Simulation summary

K₂H₂VOF₅ in C2/c, #15, neutral O-site vacancy, pure-element reservoirs, 44-atom supercell / HSE06 / defect formation energy 3.92 eV
BaInTeO6 in P312, neutral In interstitial, 27-atom cell, from the pure elements / r²SCAN / defect formation energy -7.01 eV
SrMgCu2 in P63/mmc, neutral Cu-on-Mg antisite, 32-atom cell, from the pure elements / PBEsol / defect formation energy 0.19 eV
CdZn₅S₃Se₃ in R3, #146, neutral Se-site vacancy, pure-element reservoirs, 24-atom supercell / AM05 (remark: doubtful: it includes the strain energy of another functional's geometry) / defect formation energy 3.02 eV